Simulation summary

crystal	space group	method	remark	result
LiSmS2	R-3m	HSE	4f levels left out	calculated min. direct gap 3.65 eV
AgCuF3	P21/c	HSE	-	calculated min. direct gap 3.33 eV
KLiTeI6	P312	HSE	-	calculated min. direct gap 2.50 eV; calculated E_g (with SOC) 2.01 eV; calculated minimum direct band gap with spin-orbit coupling 2.03 eV
NaSrCoH6	F-43m	HSE	-	calculated min. direct gap 4.47 eV; calculated E_g (with SOC) 4.43 eV
Fr3WF8	I-42m	HSE	-	calculated min. direct gap 3.64 eV
Li2CaNpTe4	P2/m	HSE	-	calculated min. direct gap 1.35 eV
BaGe6N8	Imm2	HSE	-	calculated min. direct gap 4.56 eV; calculated E_g (with SOC) 4.19 eV
Cs2MgCd2Te4	C2/m	HSE	-	calculated min. direct gap 2.48 eV; calculated E_g (with SOC) 2.22 eV; calculated minimum direct band gap with spin-orbit coupling 2.22 eV
SrGdSi4N7	P63mc	HSE	-	calculated min. direct gap 4.17 eV
Cs3Sc(AsO4)2	P-3m1	HSE	-	calculated min. direct gap 6.04 eV; calculated E_g (with SOC) 5.84 eV
RbMgUTe3	P21/m	r²SCAN+rVV10	-	calculated min. direct gap 0.39 eV
Mg2MnHfO6	R3	HSE	-	calculated min. direct gap 3.71 eV; calculated E_g (with SOC) 3.61 eV